DFT results

Crystal; Symmetry; System; Theory; Result
Cr3Se8; R-3; neutral selenium vacancy defect (4-fold site), 33-atom cell; r2SCAN; "density of states within about 0.4 eV of the Fermi energy 0.129 states/eV per atom; spin polarization ratio near the Fermi energy 11.91 %; total magnetic moment per cell 26.05 μ_B; maximum spin magnetic moment on a single atom 3.289 μ_B"
V2IrTe6; C2/m; (100) surface, 9.6 Å film; HSEsol; magnetic moment per atom 0.56 μ_B/atom
Zn2Cd3STe4; P1; -; mBEEF; calculated energy gap 1.35 eV
Pb4SnSe5; Immm; (100) surface plane, 8.6 Å film; GAM; calculated energy gap 0.95 eV
HfGeO4; P4/nbm; Ti substituting for Hf, 1 in 8; PET-OMat-S (machine-learned potential); ΔE_sub 2.60 eV
Sn2PtS6; C2/m; -; r2SCAN+rVV10; calculated energy gap 1.51 eV
BaPdCuGa; R3m; -; HSE06; "density of states within about 0.2 eV of the Fermi energy 0.492 states/eV per atom; average electron speed at the Fermi level 6.271 10⁵ m/s"
WTe2; Pmn21; sheet, 2 layers; r2SCAN+rVV10; cleavage energy Ecl 0.35 J m⁻²
CsRbIn2O2; Cm; -; TASK; me* 0.63 m0
RbRuCl6; R-3m; -; evGW0@r2SCAN; "calculated largest Eg near the Fermi energy 3.109 eV; calculated E_gap (HOMO-LUMO) 3.109 eV"
Mg2NiCu3; R-3m; Al substituting for Mg, 1 in 8; PBEsol; density of states within about 0.4 eV of the Fermi energy 0.393 states/eV per atom
Pt3SnSeS7; Cm; neutral platinum vacancy defect (site 1 of 3), 24-atom cell; M08-HX; "calculated largest Eg near the Fermi energy 3.432 eV; calculated E_gap (HOMO-LUMO) 3.432 eV"